First-principles data

With HSE06 with independent particles, we obtain for NbScO$_{4}$ in I4$_{1}$md (wavelength: 193) a HSE06 absorption coefficient at 193 nm of 78.98 per μm, an electronic dielectric constant ε$_{∞}$ (HSE06, IPA) of 4.52 and a V$_{d}$ (HSE06 bands) of 26.3.
With HSE06 with independent particles, we obtain for KLaPt2O6 in Pmn21 (wavelength: 193) a HSE06 absorption coefficient at 193 nm of 70.22 per μm and an electronic dielectric constant ε$_{∞}$ (HSE06, IPA) of 7.90.